Calculated properties

According to r2SCAN+rVV10//rev-vdW-DF2, SiF3CH3 adsorbed on C54-TiSi2(111) with Si termination (remark: the same calculation in rev-vdW-DF2 missed its lab check on binding energies) has a harmonic-oscillator adsorption free energy at 10 Pa, 200 °C of 0.84 eV, a harmonic-oscillator adsorption free energy at 10 Pa, 300 °C of 1.06 eV and a harmonic-oscillator adsorption free energy at 10 Pa, 400 °C of 1.28 eV.